First-principles data

When the (0 1 0) surface plane of wolframite-type magnesium molybdate (P2/c) (t_film = 11.4 Å) is calculated with WC, the valence band maximum below the vacuum level is 6.6 eV.

When Sn_{Ta} (site 2 of 2) in orthorhombic Ta3N5 (tantalum(V) nitride) (Cmcm) (1 of 18 replaced) is calculated with DFT (r2SCAN), the lattice constant a is 3.876 Å, the lattice parameter b is 10.31 Å, the unit-cell parameter c is 10.30 Å, the average distance from the impurity site to the 6 nearest atoms is 2.161 Å and the ΔV/V (per-atom volumes) is 0.655 %.

We ran r2SCAN+rVV10 on cubic InNb3 (Pm-3n) and found that its density of states within about 0.4 eV of the Fermi energy is 1.240 states/eV per atom.

When Co substituting for Li in LiSc2NbO6 (R3) (1 in 4) is calculated with DFT (r2SCAN), the theoretical largest spacing between adjacent energy levels near the Fermi level is 2.028 eV and the theoretical electronic gap between occupied and empty levels is 0.751 eV.